HSE06 predicts that Na₃AsBr₆ (space group No. 14) has a calculated E<sub>gap</sub> of 3.73 eV.

r²SCAN+SOC gives Nb6MnCu (space group I4/mmm) a magnetocrystalline anisotropy K of 0.20 MJ/m³ and a magnetic anisotropy energy (MAE) of 0.17 meV per magnetic atom.

r²SCAN predicts that Sn<sub>2</sub>O(SO<sub>4</sub>) (space group P-42<sub>1</sub>c, tetragonal) has a 5s-projected electron count per Sn site in the occupied bands of 1.7, a centroid of the occupied Sn 5s PDOS (E<sub>VBM</sub> = 0) of -3.38 eV, a 5p-projected electron count per Sn site in the occupied bands of 1.1, a centroid of the occupied Sn 5p PDOS (E<sub>VBM</sub> = 0) of -2.99 eV, a 3p-projected electron count per S site in the occupied bands of 1.2 and a centroid of the occupied S 3p PDOS (E<sub>VBM</sub> = 0) of -7.16 eV.

r²SCAN predicts that TiNbAlC (space group P-3m1, trigonal) has a reflectance at 450 nm of 46 %, a reflectance at 550 nm of 42 %, a reflectance at 633 nm of 48 % and a reflectance at 650 nm of 49 %.

r²SCAN+rVV10 predicts that Hg<sub>2</sub>TcF<sub>5</sub> (space group C2/m, monoclinic) has a current spin polarisation P of 28 %.

r²SCAN predicts that YRuGa (space group Pnma, orthorhombic) has a hyperbolic spectral bandwidth Δ(ħω) of 0.00 eV and a mean imaginary dielectric constant ε₂ due to interband transitions at wavelengths of 800 to 2500 nm of 35.

r²SCAN shifted to the HSE06 gap gives Ag<sub>2</sub>VF<sub>7</sub> (space group C2/c, monoclinic) a long-wavelength index of refraction of 2.21, an electronic part of the relative permittivity (ε<sub>el</sub>) of 4.86, a refractive index at 589 nm of 2.39, a static electronic birefringence of 0.092, a refractive-index anisotropy at 589 nm of 0.607 and an energy at which direct absorption first reaches 1 per micrometre of 1.30 eV.

r²SCAN gives Ti2Ni2Sb (space group P4/mbm) a 3d-projected local density of states at the Fermi level per eV per titanium atom of 0.75, a 3d-projected local density of states at the Fermi level per eV per nickel atom of 0.20, a 5s-projected local density of states at the Fermi level per eV per antimony atom of 0.024 and a 5p-projected local density of states at the Fermi level per eV per antimony atom of 0.11.

r²SCAN gives Mg<sub>3</sub>MoN<sub>3</sub> (space group Cmcm, orthorhombic) a VB1–VB2 splitting in the spin channel of the VBM of 0.43 eV.

r²SCAN predicts that La<sub>2</sub>Ir<sub>4</sub>AuSn<sub>3</sub> (space group P-4m2, tetragonal) has a 5d-projected electron count per La site in the occupied bands of 2.0, a band center ε_5d − E<sub>F</sub> of occupied La states of -2.68 eV, a 4f-projected electron count per La site in the occupied bands of 0.2, a band center ε_4f − E<sub>F</sub> of occupied La states of -1.75 eV, a 5d-projected electron count per Ir site in the occupied bands of 8.2 and a band center ε_5d − E<sub>F</sub> of occupied Ir states of -2.46 eV.

r²SCAN gives Rb<sub>2</sub>SnW<sub>3</sub>O<sub>12</sub> (space group C2, monoclinic) an electric field gradient V<sub>zz</sub> at Rb of -1.77 ×10²¹ V/m², an electric field gradient asymmetry η at the rubidium nucleus of 0.66, an abs(C<sub>Q</sub>) for Rb of 5.70 MHz, a highest zero-field quadrupole resonance frequency of the Rb nuclei of 3.05 MHz, an electric field gradient V<sub>zz</sub> at Sn of -1.42 ×10²¹ V/m² and an electric field gradient asymmetry η at the tin nucleus of 0.72.

r²SCAN gives Ti<sub>4</sub>Ni<sub>2</sub>Al<sub>5</sub> (space group P2/m, monoclinic) a formation energy from the elements of -0.44 eV/atom.

r²SCAN predicts that Ba<sub>3</sub>Np<sub>2</sub>O<sub>7</sub> (space group I4/mmm, tetragonal) has a VB1–VB2 splitting in the spin channel of the VBM of 0.10 eV.

r²SCAN+rVV10 predicts that YbCmTe<sub>3</sub> (space group Cmcm, orthorhombic) has a DOS at the Fermi level of 0.87 per eV per atom.

r²SCAN predicts that FeNi<sub>2</sub>Zn (space group I4/mmm, tetragonal) has a worst-axis ρ<sub>0λ</sub> of 12.6 ×10⁻¹⁶ Ω m² and a current spin polarisation P of 81 %.

r²SCAN gives V6Cr5Fe (space group Immm) a Bader volume averaged over V sites of 11.3 Å³, a Bader volume averaged over Cr sites of 13.7 Å³ and a Bader volume averaged over Fe sites of 15.4 Å³.

r²SCAN predicts that Rh<sub>3</sub>PtGa (space group C2/c, monoclinic) has a 4d-projected local density of states at the Fermi level per eV per rhodium atom of 1.35, a 5d-projected local density of states at the Fermi level per eV per platinum atom of 0.89, a 4s-projected local density of states at the Fermi level per eV per gallium atom of 0.036 and a 4p-projected local density of states at the Fermi level per eV per gallium atom of 0.16.

r²SCAN predicts that Sc<sub>4</sub>AgAl<sub>3</sub> (space group I4/mmm, tetragonal) has an electric field gradient V<sub>zz</sub> at Sc of 0.42 ×10²¹ V/m², an electric field gradient asymmetry η at the scandium nucleus of 0.73, an abs(C<sub>Q</sub>) for Sc of 2.26 MHz, a highest zero-field quadrupole resonance frequency of the Sc nuclei of 0.457 MHz, an electric field gradient V<sub>zz</sub> at Ag of -0.81 ×10²¹ V/m² and an electric field gradient asymmetry η at the silver nucleus of 0.00.

r²SCAN+rVV10 gives PbSn<sub>2</sub>As<sub>2</sub> (space group R-3m, rhombohedral) a worst-axis ρ<sub>0λ</sub> of 26.0 ×10⁻¹⁶ Ω m².

r²SCAN gives Ti4PtIn (space group C2/m) an unscreened free-carrier plasma energy ħω_p of 3.51 eV, a lowest principal unscreened plasma frequency of 2.33 eV, a lowest-energy plasmon of 14.75 eV, a Q<sub>LSP</sub> (−ε′/ε″) at 633 nm of 0.00, a solar-weighted absorptance of an optically thick sample of 42 % and a T<sub>lum</sub> (film thickness 10 nm) of 22 %.

r²SCAN+U gives BaSnVF<sub>6</sub> (space group P1, triclinic) an electric field gradient V<sub>zz</sub> at V of -1.59 ×10²¹ V/m², an electric field gradient asymmetry η at the vanadium nucleus of 1, an abs(C<sub>Q</sub>) for V of 2.00 MHz and a highest zero-field quadrupole resonance frequency of the V nuclei of 0.382 MHz.

r²SCAN+rVV10 gives KMn<sub>2</sub>Cr<sub>3</sub>Te<sub>8</sub> (space group C2/m, monoclinic) a plasma energy ħω_p of 1.95 eV, a v<sub>F</sub>,rms of 3.21 ×10⁵ m/s, a figure of merit ρ<sub>0λ</sub> of 44.6 ×10⁻¹⁶ Ω m², a minimum unscreened plasma frequency of 1.35 eV, a Drude plasma energy (maximum over directions) of 2.56 eV and a figure of merit ρλ along the optimal transport axis of 27.1 ×10⁻¹⁶ Ω m².

r²SCAN+U gives NaCd2CrF8 (space group Cmmm) a mean Bader charge on sodium atoms of 0.91 e, a mean Bader charge on cadmium atoms of 1.53 e, a mean Bader charge on chromium atoms of 2.08 e and a mean Bader charge on fluorine atoms of -0.76 e.

r²SCAN predicts that TbZn<sub>3</sub>As<sub>3</sub> (space group P6<sub>3</sub>/mmc, hexagonal) has a m<sub>e</sub>* (∥ ab) of 0.35 m₀ and a m<sub>e</sub>* along c of 1.9 m₀.

r²SCAN gives Sr<sub>2</sub>AlSi<sub>3</sub> (space group Imm2, orthorhombic) a bulk elastic modulus of 55 GPa.

r²SCAN gives Fe<sub>2</sub>WAl (space group P4/mmm, tetragonal) a mean Bader charge on iron atoms of -0.79 e, a mean Bader charge on tungsten atoms of 0.19 e and a mean Bader charge on aluminum atoms of 1.38 e.

r²SCAN+rVV10 gives Y<sub>2</sub>CuTe (space group Cmcm, orthorhombic) a formation energy from the elements of -0.88 eV/atom.

r²SCAN gives NaYP₂S₆ (space group No. 2) a 4d-projected electron count per Y site in the occupied bands of 1.7, a 3p-projected electron count per P site in the occupied bands of 2.9, a 3p-projected electron count per S site in the occupied bands of 4.6 and a centroid of the occupied S 3p PDOS (E<sub>VBM</sub> = 0) of -2.20 eV.

r²SCAN predicts that KHg<sub>3</sub>F<sub>7</sub> (space group C2/m, monoclinic) has a calculated E<sub>gap</sub> of 1.66 eV.

r²SCAN+U predicts that SrFeOsO6 (space group P312) has a position of the reflectivity dip of 660 nm and a reflectance R(λ<sub>dip</sub>) of 19 %.

r²SCAN+rVV10 predicts that GeAs3 (space group R-3m) has a V/N of 21.4 Å³/atom.

r²SCAN+rVV10 gives Cs<sub>2</sub>AgRhBr<sub>6</sub> (space group Fm-3m, cubic) a formation energy from the elements of -1.16 eV/atom.